Calculated properties

We ran r²SCAN on Rb2Al2O(AsO4)2 [P-1, No. 2] and found that its Vzz at the Rb nucleus is 4.34 ×10²¹ V/m², its electric field gradient asymmetry η at the rubidium nucleus is 0.60, its Rb NQCC (absolute value) is 14.0 MHz, its highest Rb NQR frequency is 7.42 MHz, its Vzz at the Al nucleus is -2.44 ×10²¹ V/m² and its electric field gradient asymmetry η at the aluminum nucleus is 0.08.
When Ba2Y3Si2O8F5 [Pba2] is calculated with r²SCAN, the Vzz at the Ba nucleus is 13.7 ×10²¹ V/m², the electric field gradient asymmetry η at the barium nucleus is 0.67, the Ba NQCC (absolute value) is 78.1 MHz, the highest Ba NQR frequency is 41.9 MHz, the Vzz at the Si nucleus is -1.75 ×10²¹ V/m² and the electric field gradient asymmetry η at the silicon nucleus is 0.89.
We ran r²SCAN on LaNiCu2 [R3m, No. 160] and found that its Vzz at the La nucleus is -9.70 ×10²¹ V/m², its electric field gradient asymmetry η at the lanthanum nucleus is 0.00, its La NQCC (absolute value) is 48.3 MHz, its highest La NQR frequency is 10.4 MHz, its Vzz at the Ni nucleus is 5.04 ×10²¹ V/m² and its electric field gradient asymmetry η at the nickel nucleus is 0.00.
We ran r2SCAN+U on Sr2Mn(BO3)2 [C2/m, No. 12] and found that its Vzz at the Sr nucleus is 4.40 ×10²¹ V/m², its electric field gradient asymmetry η at the strontium nucleus is 0.01, its Sr NQCC (absolute value) is 32.4 MHz, its highest Sr NQR frequency is 5.41 MHz, its Vzz at the Mn nucleus is 3.11 ×10²¹ V/m² and its electric field gradient asymmetry η at the manganese nucleus is 0.99.
We ran r2SCAN+rVV10 on AgTaCl6 [R-3, No. 148] and found that its Vzz at the Cl nucleus is 9.60 ×10²¹ V/m², its electric field gradient asymmetry η at the chlorine nucleus is 0.33, its Cl NQCC (absolute value) is 19.0 MHz and its highest Cl NQR frequency is 9.65 MHz.
When Pd3Zn2Si [Cmmm, No. 65] is calculated with r²SCAN, the Vzz at the Si nucleus is 0.41 ×10²¹ V/m² and the electric field gradient asymmetry η at the silicon nucleus is 0.95.
When Hf2Co2Zn3 [C2/m] is calculated with r²SCAN, the Vzz at the Hf nucleus is 16.1 ×10²¹ V/m², the electric field gradient asymmetry η at the hafnium nucleus is 0.11, the Hf NQCC (absolute value) is 1312 MHz, the highest Hf NQR frequency is 281 MHz, the Vzz at the Co nucleus is 2.83 ×10²¹ V/m² and the electric field gradient asymmetry η at the cobalt nucleus is 0.12.
When C18H26F12HgN2P2S2 [P-1, No. 2] is calculated with r2SCAN+rVV10, the Vzz at the N nucleus is 0.82 ×10²¹ V/m², the electric field gradient asymmetry η at the nitrogen nucleus is 0.59, the N NQCC (absolute value) is 0.407 MHz, the highest N NQR frequency is 0.366 MHz, the Vzz at the P nucleus is 0.77 ×10²¹ V/m² and the electric field gradient asymmetry η at the phosphorus nucleus is 0.08.
We ran r2SCAN+rVV10 on ScRhCl6 [C2, No. 5] and found that its Vzz at the Sc nucleus is 0.65 ×10²¹ V/m², its electric field gradient asymmetry η at the scandium nucleus is 0.30, its Sc NQCC (absolute value) is 3.46 MHz, its highest Sc NQR frequency is 0.735 MHz, its Vzz at the Rh nucleus is -0.54 ×10²¹ V/m² and its electric field gradient asymmetry η at the rhodium nucleus is 0.39.
We ran r²SCAN on LiEu4Ti3O12 [P-1] and found that its Vzz at the Li nucleus is 0.08 ×10²¹ V/m², its electric field gradient asymmetry η at the lithium nucleus is 0.56, its Li NQCC (absolute value) is 0.078 MHz and its highest Li NQR frequency is 0.041 MHz.
We ran r²SCAN on CaRuAl11 [C2/m, No. 12] and found that its Vzz at the Ca nucleus is 0.83 ×10²¹ V/m², its electric field gradient asymmetry η at the calcium nucleus is 0.62, its Ca NQCC (absolute value) is 0.823 MHz, its highest Ca NQR frequency is 0.169 MHz, its Vzz at the Ru nucleus is 0.91 ×10²¹ V/m² and its electric field gradient asymmetry η at the ruthenium nucleus is 0.89.
When Ag2CuBrCl2 [Cmc21, No. 36] is calculated with r2SCAN+rVV10, the Vzz at the Ag nucleus is -4.35 ×10²¹ V/m², the electric field gradient asymmetry η at the silver nucleus is 0.34, the Vzz at the Cu nucleus is 8.57 ×10²¹ V/m², the electric field gradient asymmetry η at the copper nucleus is 0.23, the Cu NQCC (absolute value) is 45.6 MHz and the highest Cu NQR frequency is 23.0 MHz.
We ran r²SCAN on Ni2AlSi [P21] and found that its Vzz at the Al nucleus is -1.46 ×10²¹ V/m², its electric field gradient asymmetry η at the aluminum nucleus is 0.07, its Al NQCC (absolute value) is 5.17 MHz, its highest Al NQR frequency is 1.55 MHz, its Vzz at the Si nucleus is -2.50 ×10²¹ V/m² and its electric field gradient asymmetry η at the silicon nucleus is 0.13.
When (NH4)2CrF5·6H2O [P-3c1] is calculated with r2SCAN+U+rVV10, the Vzz at the N nucleus is 0.111 ×10²¹ V/m², the electric field gradient asymmetry η at the nitrogen nucleus is 0.01, the N NQCC (absolute value) is 0.055 MHz, the highest N NQR frequency is 0.041 MHz, the Vzz at the Cr nucleus is 0.58 ×10²¹ V/m² and the electric field gradient asymmetry η at the chromium nucleus is 0.00.
We ran r²SCAN on CaLa5In3 [P-62m, No. 189] and found that its Vzz at the Ca nucleus is 0.01 ×10²¹ V/m².
We ran r²SCAN on Sc2TaIr5B2 [P4/mbm] and found that its Vzz at the Sc nucleus is 0.90 ×10²¹ V/m², its electric field gradient asymmetry η at the scandium nucleus is 0.04, its Sc NQCC (absolute value) is 4.79 MHz, its highest Sc NQR frequency is 1.03 MHz, its Vzz at the Ta nucleus is -5.63 ×10²¹ V/m² and its electric field gradient asymmetry η at the tantalum nucleus is 0.00.
When Cs2PdTeS [Imm2, No. 44] is calculated with r2SCAN+rVV10, the Vzz at the S nucleus is -8.77 ×10²¹ V/m², the electric field gradient asymmetry η at the sulfur nucleus is 0.23, the S NQCC (absolute value) is 14.7 MHz and the highest S NQR frequency is 7.42 MHz.
We ran r²SCAN on YCuZnAs2 [P3m1] and found that its Vzz at the Zn nucleus is -0.76 ×10²¹ V/m², its electric field gradient asymmetry η at the zinc nucleus is 0.00, its Zn NQCC (absolute value) is 2.25 MHz and its highest Zn NQR frequency is 0.674 MHz.
We ran r²SCAN on TaV2PtN [P4/mmm, No. 123] and found that its Vzz at the Ta nucleus is -28.7 ×10²¹ V/m², its electric field gradient asymmetry η at the tantalum nucleus is 0.11, its Ta NQCC (absolute value) is 2198 MHz, its highest Ta NQR frequency is 470 MHz, its Vzz at the V nucleus is -5.37 ×10²¹ V/m² and its electric field gradient asymmetry η at the vanadium nucleus is 0.56.
When Ca4Cu3Zn2As5 [P63/mmc, No. 194] is calculated with r²SCAN, the Vzz at the Zn nucleus is 0.93 ×10²¹ V/m², the electric field gradient asymmetry η at the zinc nucleus is 0.00, the Zn NQCC (absolute value) is 2.73 MHz and the highest Zn NQR frequency is 0.819 MHz.
When Ti3Au4Al2 [P-3m1, No. 164] is calculated with r²SCAN, the Vzz at the Al nucleus is -0.82 ×10²¹ V/m², the electric field gradient asymmetry η at the aluminum nucleus is 0.00, the Al NQCC (absolute value) is 2.92 MHz and the highest Al NQR frequency is 0.875 MHz.
When Am2MoN4 [Fddd, No. 70] is calculated with r²SCAN, the Vzz at the Mo nucleus is -8.31 ×10²¹ V/m², the electric field gradient asymmetry η at the molybdenum nucleus is 0.99, the Mo NQCC (absolute value) is 4.42 MHz, the highest Mo NQR frequency is 1.17 MHz, the Vzz at the N nucleus is -1.82 ×10²¹ V/m² and the electric field gradient asymmetry η at the nitrogen nucleus is 0.49.
When C6H4Br2S [P21/c, No. 14] is calculated with r2SCAN+rVV10, the Vzz at the S nucleus is 16.4 ×10²¹ V/m², the electric field gradient asymmetry η at the sulfur nucleus is 0.48, the S NQCC (absolute value) is 27.6 MHz and the highest S NQR frequency is 14.3 MHz.
When BaCa2PbI8 [P2/m, No. 10] is calculated with r2SCAN+rVV10, the Vzz at the Ba nucleus is 0.94 ×10²¹ V/m², the electric field gradient asymmetry η at the barium nucleus is 0.95, the Ba NQCC (absolute value) is 5.37 MHz, the highest Ba NQR frequency is 3.07 MHz, the Vzz at the Ca nucleus is -0.45 ×10²¹ V/m² and the electric field gradient asymmetry η at the calcium nucleus is 0.86.